## tetragonal dimanganese boride (I4/mcm)
RPA@r2SCAN results
formation energy: -0.4 eV/atom
measured: formation enthalpy -91.6 kJ/mol, or -0.316 eV/atom (tetragonal, 298 K)